Computed values

molecule of O2 occupying an interstice of an amorphous InGaZnO4 network quenched at 3 kelvin per picosecond, at a site beside a void where it rests at charge 0 as a triplet O2 molecule, with O bonded to Zn at 2.43 Å, and O bonded to no metal; HSE06 (remark: a learned potential made the glass; not checked against measurements, and a related check on crystals missed; one site in one model; includes a lasting rearrangement of the glass); E_c − ε(0/2-) 0.66 eV; E_c − ε(0/1-) 0.74 eV